Computed values

Within HSE06, the complex formed by a carbon interstitial and a fluorine interstitial (C_i–F_i) in 4H-SiC (4H polytype, charge -2, spin 1/2, about Cs symmetry, nucleus: C with 4 Si at 1.86 to 1.95 Å, 2.74 Å from the atom with the most spin, mean of 2 alike) is found to have a carbon-13 contact hyperfine coupling of 11.8 MHz, a dipolar part of the ¹³C hyperfine interaction, (A∥ − A_iso)/2 of 1.44 MHz, a N↑ − N↓ in the atom's Voronoi cell of 0.014 electrons, a l = 0 projected spin population in the atom's PAW sphere of 0.002 electrons and a p-orbital spin population in the atom's PAW sphere of 0.006 electrons.
Within DD-PBE0 on HSE06 geometries, Cl on C's site in C in Fd-3m (charge -2, spin 1/2, about Cs symmetry, nucleus: C with 4 C at 1.53 to 1.55 Å, 2.35 Å from the atom with the most spin) is found to have a carbon-13 contact hyperfine coupling of 16.4 MHz, a dipolar part of the ¹³C hyperfine interaction, (A∥ − A_iso)/2 of 1.20 MHz and a N↑ − N↓ in the atom's Voronoi cell of 0.015 electrons.